Computed values

| formula | space group | system | theory | remark | formation energy from the elements [eV atom⁻¹] |
|---|---|---|---|---|---|
| intermetallic BaIn6Al2 | P4/mmm | - | r²SCAN | - | -0.1 |
| intermetallic MgIn7 | Fm-3m | - | SevenNet-l3i5 (machine-learned potential) | - | 0.0 |
| intermetallic Co7Cu | Fm-3m | - | MACE-MPA-0 (machine-learned potential) | - | 0.1 |
| magnesium cadmium zinc selenide (MgCdZnSe3) | P63mc | - | r²SCAN | - | -1.0 |
| intermetallic V2Co | P-3m1 | - | RPA@PBEsol | doubtful: it includes the strain energy of another functional's geometry | -0.1 |
| Sr3Li2Zn2As4 | P-3m1 | - | GGA-PBEsol | - | -0.8 |
| BaYPdNiO5 | P4mm | - | r²SCAN-L | - | -2.1 |
| Ca2AgSbS4 | Imma | Imma order with 46% unlike pairs | GGA-PBEsol | - | -1.1 |